First-principles data

Calculations on TaCuAlH (P4/nmm, No. 129) with DFT-r2SCAN yield a mass density of 9.96 g cm⁻³, an E_coh of 4.59 eV per atom and a DOS at E_F of 0.10 per eV per atom. Calculations on Li6Hg2S5 (C2/m, No. 12) with DFT-r2SCAN yield an E_form of -1.09 eV per atom. With DFT-PBEsol, we obtain for CrMnAlC (P63mc, No. 186) a cell volume per atom of 10.8 Å³ per atom. Calculations on Rb2HfZr3O9 (R3m, No. 160) (compare: mixture) with DFT-PBE yield a volume per atom (PBE) of 15.75 Å³ per atom and a ΔE_f (PBE) of -3.020 eV per atom. With r2SCAN+U, we obtain for LiFePdF6 (P-421m, No. 113) a largest local moment of 4.03 μ_B, a saturation magnetic polarisation J_s of 0.00 T and a min(E_non-FM) − E_FM of -46 meV per magnetic atom. With DFT-r2SCAN, we obtain for Gd3Sc2S7 (C2/m) a magnetization M of 0.58 μ_B/atom. Calculations on SrBiF7 (C2/c, No. 15) with DFT-r2SCAN yield a mass density of 5.08 g cm⁻³ and an E_coh of 3.92 eV per atom. With r2SCAN+U, we obtain for FeVWO7 (P-1) a magnetization M of 0.00 μ_B/atom. Calculations on Li3PdH7 (R3m, No. 160) with DFT-r2SCAN yield a magnetization M of 0.00 μ_B/atom. Calculations on Ti7Mo2Al3 (I4/mmm, No. 139) with DFT-r2SCAN yield a K_0 of 139 GPa. With DFT-r2SCAN, we obtain for Hf2NiZn (Fm-3m) an E_form of -0.25 eV per atom. Calculations on Cd2FeOCl5 (C2/m, No. 12) with r2SCAN+U yield a cell volume per atom of 26.6 Å³ per atom. With DFT-r2SCAN, we obtain for CeMoSi (Pmmn) a cell volume per atom of 20.7 Å³ per atom. Calculations on K4CuO4 (Cm, No. 8) with DFT-r2SCAN yield a mass density of 2.96 g cm⁻³, a decomposition energy ΔE_d (compound minus competing phases) of 29 meV/atom and an E_coh of 3.24 eV per atom. Calculations on HfNb2O7 (R-3m, No. 166) with DFT-PBE yield a magnetization M of 0.00 μ_B/atom. With DFT-PBE, we obtain for lithium hydroselenide (P61, No. 169) a calculated VBM–CBM gap of 3.14 eV.